First-principles data

fluorite-type radium difluoride / DFT-r2SCAN / mass density 6.72 g/cm^3 / signed distance to the hull of all other phases (positive above) -824 meV/atom / cohesive energy per atom 5.15 eV/atom [observed: density = 6.7 g/cm³ (cubic, 298 K)]
orthorhombic sodium iridium oxide (NaIrO₃) (No. 63) / DFT-PBEsol / mass density 7.80 g/cm^3 / total DOS at the Fermi energy 0.50 per eV per atom
rhombohedral AsCa₄Cl₅ (No. 166) / DFT-r2SCAN / mass density 2.50 g/cm^3 / signed distance to the hull of all other phases (positive above) 5 meV/atom / cohesive energy per atom 4.21 eV/atom
LiPd2H2 (I4/mmm) / DFT-PBEsol / mass density 7.79 g/cm^3 / total DOS at the Fermi energy 0.18 per eV per atom
wurtzite GaN (P63mc) / r2SCAN+rVV10 / mass density 6.15 g/cm^3 / cohesive energy per atom 4.63 eV/atom [observed: density = 6.1 g/cm³ (wurtzite, 300 K), cohesive energy = 4.48 eV per atom (wurtzite)]
tetragonal thorium gold silicide (ThAu₂Si₂) (No. 139) / r2SCAN+rVV10 / mass density 11.95 g/cm^3 / signed distance to the hull of all other phases (positive above) -4 meV/atom / cohesive energy per atom 5.30 eV/atom / total DOS at the Fermi energy 0.29 per eV per atom
CaIrSb (F-43m) / DFT-PBEsol / mass density 8.65 g/cm^3 / total DOS at the Fermi energy 0.92 per eV per atom
hexagonal thorium beryllium aluminum silicide (Th₂Be₂AlSi) (No. 187) / DFT-r2SCAN / mass density 7.41 g/cm^3 / cohesive energy per atom 5.07 eV/atom / total DOS at the Fermi energy 0.609 per eV per atom
monoclinic ClTeY (No. 12) / r2SCAN+rVV10 / mass density 4.28 g/cm^3 / cohesive energy per atom 4.77 eV/atom
trigonal germanium(II) bromide (No. 164) / r2SCAN+rVV10 / mass density 4.43 g/cm^3 / cohesive energy per atom 2.89 eV/atom
Cs2TeO4 (P4122) / DFT-r2SCAN / mass density 5.01 g/cm^3 / signed distance to the hull of all other phases (positive above) 28 meV/atom / cohesive energy per atom 3.65 eV/atom
AcIr3Al2 (P6/mmm) / DFT-r2SCAN / mass density 13.16 g/cm^3 / signed distance to the hull of all other phases (positive above) 24 meV/atom / cohesive energy per atom 6.23 eV/atom / total DOS at the Fermi energy 0.53 per eV per atom
rhombohedral strontium nickel fluoride (SrNiF₆) (No. 166) / r2SCAN+U / mass density 4.48 g/cm^3
BiSBr (C2/m) / r2SCAN+rVV10 / mass density 6.34 g/cm^3 / signed distance to the hull of all other phases (positive above) 30 meV/atom / cohesive energy per atom 2.99 eV/atom [observed: BiSBr (Pnma): density = 6.83 g/cm³ (298 K, X-ray)]
trigonal Li₂SbTe₉ (No. 164) / r2SCAN+rVV10 / mass density 5.96 g/cm^3 / signed distance to the hull of all other phases (positive above) 37 meV/atom / cohesive energy per atom 2.67 eV/atom / total DOS at the Fermi energy 0.27 per eV per atom
BaIrIn4 (Pmma) / DFT-r2SCAN / mass density 8.52 g/cm^3 / signed distance to the hull of all other phases (positive above) 2 meV/atom / cohesive energy per atom 3.61 eV/atom / total DOS at the Fermi energy 0.29 per eV per atom
tetragonal Pd-Cu-Cd-In compound Pd₂Cu₃Cd₄In (No. 123) / DFT-r2SCAN / mass density 9.86 g/cm^3 / cohesive energy per atom 2.83 eV/atom / total DOS at the Fermi energy 0.311 per eV per atom
orthorhombic BCKN (No. 46) / r2SCAN+rVV10 / mass density 1.76 g/cm^3 / cohesive energy per atom 5.14 eV/atom / total DOS at the Fermi energy 0.051 per eV per atom
tetragonal Rh-Cd-In compound Rh₂CdIn (No. 123) / DFT-r2SCAN / mass density 11.04 g/cm^3 / signed distance to the hull of all other phases (positive above) 11 meV/atom / cohesive energy per atom 3.96 eV/atom / total DOS at the Fermi energy 0.37 per eV per atom
rhombohedral sodium indate (No. 166) / DFT-r2SCAN / mass density 5.70 g/cm^3 / signed distance to the hull of all other phases (positive above) -171 meV/atom / cohesive energy per atom 4.17 eV/atom
tetragonal strontium bismuth oxide (Sr₄Bi₂O) (No. 107) / r2SCAN+rVV10 / mass density 5.96 g/cm^3 / signed distance to the hull of all other phases (positive above) -72 meV/atom / cohesive energy per atom 3.98 eV/atom
tetragonal BaBr₂Cl₄ (No. 97) / DFT-r2SCAN / mass density 3.19 g/cm^3 / signed distance to the hull of all other phases (positive above) 97 meV/atom / cohesive energy per atom 2.63 eV/atom
zinc-blende beryllium monosulfide (No. 216) / DFT-r2SCAN / mass density 2.35 g/cm^3 / signed distance to the hull of all other phases (positive above) -1225 meV/atom / cohesive energy per atom 4.59 eV/atom [observed: density = 2.36 g/cm³ (ZnS type), cohesive energy = 824 kJ/mol (heats of formation)]
tetragonal potassium silver aluminum chloride (KAgAl₂Cl₈) (No. 82) / r2SCAN+rVV10 / mass density 2.70 g/cm^3 / cohesive energy per atom 3.58 eV/atom